amorphous SiO2 with 4.1 OH per nm², reaction (O)2Sn(NMe2)2* + H2O → (O)2Sn(NMe2)(OH)* + HNMe2 (co-reactant's ligand exchange; following O-H* + Sn(NMe2)4 → O-Sn(NMe2)3* + HNMe2 and then O-H* + O-Sn(NMe2)3* → (O)2Sn(NMe2)2* + HNMe2; the grafted Sn is bonded to two O of the surface), 1.45 nm² cell by r2SCAN+rVV10 (remark: not checked against measurements; one patch of a glass that a learned potential made) -> adsorption energy E_ads of the reactant (negative = exothermic) -0.81 eV, reaction energy from separated reactants to separated products -0.05 eV, reaction energy at the best site found, after byproduct desorption and relative to the separated reactants -0.29 eV, reaction energy ΔE_r before product desorption, referenced to the separated reactants -1.58 eV, energy required to desorb the gaseous product 1.53 eV
otherwise chlorine-covered germanium (001)-(2×1) surface, reaction GeCl4(g) → GeCl3* + Cl* (dissociative adsorption) at the two atoms of one dimer (bare Ge and bare Ge), 2.56 nm² cell by r2SCAN+rVV10 (remark: not checked against measurements) -> E_ads before reaction (negative = bound) -0.67 eV, energy change on going from the separated reactants to the product -1.86 eV